First-principles data

Task: estimate the DD-PBE0 on HSE06 geometries result for interstitial H paired with Ti incorporated on the Si sublattice in 4H-carborundum (4H polytype, charge 0, spin 1/2, on the quasi-cubic site of Si, about Cs symmetry, nucleus: C with 3 Si at 1.84 Å and 1 Ti at 2.09 Å, 2.09 Å from the atom with the most spin) (remark: this charge is never the stable one).
Answer: ¹³C isotropic hyperfine parameter a_iso -9.04 MHz, anisotropic ¹³C HFC A_aniso (A∥ = A_iso + 2A_aniso) 2.55 MHz and ∫(ρ↑ − ρ↓) dV over the atom's Voronoi cell 0.025 electrons

Q: What does DD-PBE0 on HSE06 geometries give for substitutional Al paired with substitutional Al in cubic diamond (carbon) (charge +1, spin 1/2, about Cs symmetry, nucleus: C with 4 C at 1.50 to 1.56 Å, 1.5 Å from the atom with the most spin)?
A: The ¹³C isotropic hyperfine parameter a_iso is -10.9 MHz, the anisotropic ¹³C HFC A_aniso (A∥ = A_iso + 2A_aniso) is 1.75 MHz and the ∫(ρ↑ − ρ↓) dV over the atom's Voronoi cell is 0.004 electrons.